First-principles data

crystal & space group & method & net magnetization [μB/atom] \\
\hline
VMnRu$_2$ & Fm$\bar{3}$m & DFT-r2SCAN & 1.0 \\
RuSiO$_6$ & P$\bar{4}$2$_1$m & r²SCAN+rVV10 & 0.0 \\
NaBaMnRuO$_6$ & F$\bar{4}$3m & DFT-r2SCAN & 0.0 \\
Fe$_3$N$_3$H$_2$ & P1 & DFT-r2SCAN & 0.0 \\
ZrNiCu2 & P4/mmm & DFT-r2SCAN & 0.0 \\
Te2S5 & C2 & r²SCAN+rVV10 & 0.0 \\
AgInO(AsO$_4$) & P$\bar{1}$ & DFT-r2SCAN & 0.0 \\
ordered GaSb$_{0.5}$As$_{1.5}$ & Cm & r²SCAN+rVV10 & 0.0 \\